Calculated properties

Crystal; System; Method; Remark; Ru-O bond distance [Å]; Shortest Ru–Ru bond length [Å]; Longest Ru–Ru bond length [Å]; Ru–N bond length to the adsorbate [Å]
Ru(0001), with a quarter layer of O in hcp hollows (2×2); "surface Ru atom (bonded to O and 9 Ru, and to N of the adsorbate; 1.1 Å below the adsorbate-free surface's top heavy atom; one of 2 alike) beside reacted NF3 (split into FN (on Ru) and 2 × F (on Ru)), coverage 0.99 per nm²"; r²SCAN+rVV10; other products may be lower; 2.03; 2.60; 2.84; 1.98